{"compound": "Ag5Cu", "space_group": "Pmmm", "method": "GGA-PBEsol", "lowest optical phonon at the zone centre (negative if imaginary) [cm⁻¹]": 49.83}
{"compound": "Sc2CuO4", "space_group": "P4/ncc", "method": "r²SCAN", "remark": "not the ground state", "lowest optical phonon at the zone centre (negative if imaginary) [cm⁻¹]": 135.6}
{"compound": "Nb2O5", "space_group": "C2/m", "measured": "Nb2O5 (B, C2/c): refractive index = 2.64 (at 632.8 nm)", "method": "r²SCAN", "lowest optical phonon at the zone centre (negative if imaginary) [cm⁻¹]": 86.79, "mean electronic relative permittivity": 3.977, "long-wavelength refractive index (mean over directions)": 1.994}
{"compound": "zinc-blende SiGe", "space_group": "F-43m", "system": "-1.2% biaxial strain in the (110) plane", "method": "GGA-PBEsol", "lowest optical phonon at the zone centre (negative if imaginary) [cm⁻¹]": 410.6, "mean lattice thermal conductivity at 300 K [W/(m K)]": 110.6, "mean lattice thermal conductivity at 300 K with a single isotope of each element [W/(m K)]": 148.7}
{"compound": "ZrCu2In", "space_group": "Fm-3m", "method": "HSE", "lowest optical phonon at the zone centre (negative if imaginary) [cm⁻¹]": 135.1}
{"compound": "β′-MoO3", "space_group": "P21/c", "system": "+6.75% shear strain between [010] and [001]", "measured": "unstrained MoO3 (Pnma): electronic permittivity = 5.31, refractive index = 2.3", "method": "GGA-PBEsol", "lowest optical phonon at the zone centre (negative if imaginary) [cm⁻¹]": 53.73, "mean electronic relative permittivity": 5.994, "long-wavelength refractive index (mean over directions)": 2.448}
{"compound": "N₂RuSr₂", "space_group": "I4/mmm, No. 139", "method": "GGA-PBEsol", "lowest optical phonon at the zone centre (negative if imaginary) [cm⁻¹]": 106.6}
{"compound": "Ga₂NiZr₆", "space_group": "P6̄2m, No. 189", "system": "at a pressure of 4 GPa", "method": "HSE", "lowest optical phonon at the zone centre (negative if imaginary) [cm⁻¹]": 110.0}